First-principles data

We ran DFT-r2SCAN on vacancy-assisted gold migration in Ni<sub>2</sub>Al<sub>3</sub> in P-3m1, #164 (at a Ni lattice site with a paired Ni vacancy, rich limits bounded by the pure elements or by spontaneously forming vacancies, no competing compounds included) (remark: this method missed its lab check; the whole cell distorts, so it may depend on the cell's size; an upper bound; diffusion in real samples may be far faster) and found that its activation energy for diffusion including vacancy formation in the nickel-rich limit is 4.89 eV and its activation energy for diffusion including vacancy formation in the aluminum-rich limit is 3.29 eV.

When vacancy-assisted bismuth migration in TaN in P-62m, #189 (at a Ta lattice site with a paired Ta vacancy, rich limits bounded by the pure elements or by spontaneously forming vacancies, no competing compounds included) is calculated with RPBE on r2SCAN geometries (remark: the same calculation in r2SCAN missed its lab check; may not be converged with the cell's size; diffusion in real samples may be far faster), the activation energy for diffusion including vacancy formation in the tantalum-rich limit is 6.69 eV and the activation energy for diffusion including vacancy formation in the nitrogen-rich limit is 4.73 eV.

When vacancy-assisted silicon migration in OsAl in Pm-3m, #221 (at an Al lattice site with a paired Al vacancy, rich limits bounded by the pure elements or by spontaneously forming vacancies, no competing compounds included) is calculated with RPBE on r2SCAN geometries (remark: the same calculation in r2SCAN missed its lab check; an upper bound; diffusion in real samples may be far faster), the activation energy for diffusion including vacancy formation in the osmium-rich limit is 5.49 eV and the activation energy for diffusion including vacancy formation in the aluminum-rich limit is 6.22 eV.

We ran optB86b-vdW on r2SCAN geometries on vacancy-assisted zinc migration in AuAl<sub>2</sub> in Fm-3m, #225 (at an Al lattice site with a paired Al vacancy, rich limits bounded by the pure elements or by spontaneously forming vacancies, no competing compounds included) (remark: the same calculation in r2SCAN missed its lab check; diffusion in real samples may be far faster) and found that its activation energy for diffusion including vacancy formation in the gold-rich limit is 1.99 eV and its activation energy for diffusion including vacancy formation in the aluminum-rich limit is 2.65 eV.

We ran DFT-r2SCAN on vacancy-assisted silver migration in Ti<sub>2</sub>AlN in P6<sub>3</sub>/mmc, #194 (substitutional on the Al site, paired with V_Al) (remark: this method missed its lab check; diffusion in real samples may be far faster) and found that its Q with thermal equilibrium vacancies (relative to bulk Al) is 4.05 eV.

We ran optB86b-vdW on r2SCAN geometries on vacancy-assisted rhenium migration in RuAl in Pm-3m, #221 (at an Al lattice site with a paired Al vacancy, rich limits bounded by the pure elements or by spontaneously forming vacancies, no competing compounds included) (remark: the same calculation in r2SCAN missed its lab check; the vacancy wasn't relaxed in its final electronic state; diffusion in real samples may be far faster) and found that its activation energy for diffusion including vacancy formation in the ruthenium-rich limit is 6.78 eV and its activation energy for diffusion including vacancy formation in the aluminum-rich limit is 8.04 eV.

When La migration by the vacancy mechanism in ScAl in Pm-3m (on Sc's site, paired with a vacancy of Sc, rich limits set by the pure elements or spontaneous vacancies, ignoring other compounds) is calculated with DFT-r2SCAN (remark: this method missed its lab check; the whole cell distorts, so it may depend on the cell's size; may not be converged with the cell's size; an upper bound; diffusion in real samples may be far faster), the activation energy for diffusion including vacancy formation in the scandium-rich limit is 2.85 eV and the activation energy for diffusion including vacancy formation in the aluminum-rich limit is 1.87 eV.

When vacancy-assisted calcium migration in WC in P-6m2, #187 (at a W lattice site with a paired W vacancy, rich limits bounded by the pure elements or by spontaneously forming vacancies, no competing compounds included) is calculated with DFT-r2SCAN (remark: this method missed its lab check; may not be converged with the cell's size; diffusion in real samples may be far faster), the activation energy for diffusion including vacancy formation in the tungsten-rich limit is 9.38 eV and the activation energy for diffusion including vacancy formation in the carbon-rich limit is 8.92 eV.

We ran optB86b-vdW on r2SCAN geometries on vacancy-assisted platinum migration in TiSi in Pnma, #62 (substituting for Ti, with an Ti vacancy partner, cell setting b < c < a, rich conditions bounded by the elemental phases or by spontaneous vacancy formation, other compounds neglected) (remark: the same calculation in r2SCAN missed its lab check; diffusion in real samples may be far faster) and found that its activation energy for diffusion including vacancy formation in the titanium-rich limit is 5.94 eV and its activation energy for diffusion including vacancy formation in the silicon-rich limit is 4.40 eV.

We ran DFT-r2SCAN on vacancy-assisted iridium migration in MoC in P-6m2, #187 (at a C lattice site with a paired C vacancy, rich limits bounded by the pure elements or by spontaneously forming vacancies, no competing compounds included) (remark: this method missed its lab check; may not be converged with the cell's size; an upper bound; diffusion in real samples may be far faster) and found that its activation energy for diffusion including vacancy formation in the molybdenum-rich limit is 3.70 eV and its activation energy for diffusion including vacancy formation in the carbon-rich limit is 4.12 eV.

We ran optB86b-vdW on r2SCAN geometries on vacancy-assisted iridium migration in Nb in Im-3m, #229 (substitutional on the Nb site, paired with V_Nb) (remark: the same calculation in r2SCAN missed its lab check on differences between solutes) and found that its activation energy of diffusion with equilibrium vacancies is 4.43 eV and its Q at fixed vacancy concentration is 1.63 eV.

We ran optB86b-vdW on r2SCAN geometries on vacancy-assisted manganese migration in MoP in P-6m2, #187 (at a Mo lattice site with a paired Mo vacancy, rich limits bounded by the pure elements or by spontaneously forming vacancies, no competing compounds included) (remark: the same calculation in r2SCAN missed its lab check; diffusion in real samples may be far faster) and found that its activation energy for diffusion including vacancy formation in the molybdenum-rich limit is 5.94 eV and its activation energy for diffusion including vacancy formation in the phosphorus-rich limit is 4.57 eV.

We ran optB86b-vdW on r2SCAN geometries on Ca migration by the vacancy mechanism in IrO2 in P42/mnm (on Ir's site, paired with a vacancy of Ir, rich limits set by the pure elements or spontaneous vacancies, ignoring other compounds) (remark: the same calculation in r2SCAN missed its lab check; a structure wasn't relaxed in its final electronic state; diffusion in real samples may be far faster) and found that its activation energy for diffusion including vacancy formation in the iridium-rich limit is 7.44 eV and its activation energy for diffusion including vacancy formation in the oxygen-rich limit is 4.60 eV.

When Bi migration by the vacancy mechanism in NbSi2 in P6222 (on Si's site, paired with a vacancy of Si, rich limits set by the pure elements or spontaneous vacancies, ignoring other compounds) is calculated with RPBE on r2SCAN geometries (remark: the same calculation in r2SCAN missed its lab check; diffusion in real samples may be far faster), the activation energy for diffusion including vacancy formation in the niobium-rich limit is 1.88 eV and the activation energy for diffusion including vacancy formation in the silicon-rich limit is 2.67 eV.

When vacancy-assisted lanthanum migration in TaSi<sub>2</sub> in P6<sub>2</sub>22, #180 (at a Si lattice site with a paired Si vacancy, rich limits bounded by the pure elements or by spontaneously forming vacancies, no competing compounds included) is calculated with RPBE on r2SCAN geometries (remark: the same calculation in r2SCAN missed its lab check; diffusion in real samples may be far faster), the activation energy for diffusion including vacancy formation in the tantalum-rich limit is 1.20 eV and the activation energy for diffusion including vacancy formation in the silicon-rich limit is 1.86 eV.

We ran optB86b-vdW on r2SCAN geometries on vacancy-assisted osmium migration in RuTi in Pm-3m, #221 (at a Ti lattice site with a paired Ti vacancy, rich limits bounded by the pure elements or by spontaneously forming vacancies, no competing compounds included) (remark: the same calculation in r2SCAN missed its lab check; may not be converged with the cell's size; an upper bound; diffusion in real samples may be far faster) and found that its activation energy for diffusion including vacancy formation in the ruthenium-rich limit is 4.62 eV and its activation energy for diffusion including vacancy formation in the titanium-rich limit is 6.15 eV.